First-principles data

CaCrNpO<sub>6</sub> (P-31c) by r2SCAN+U → formation energy -2.71 eV per atom